## C15 TaV2(211)
r2SCAN+rVV10 results
surface energy: 3.27 J/m^2

## CaF2-type PtGa2(110)
r2SCAN results
surface energy: 1.13 J/m^2

## monoclinic Cu2ZnGeTeS3(021) (space group Cm)
r2SCAN results
remark: may be polar
surface energy: 0.45 J/m^2

## AlSbTe (space group Pnma), (101) surface
r2SCAN+rVV10 results
surface energy: 0.53 J/m^2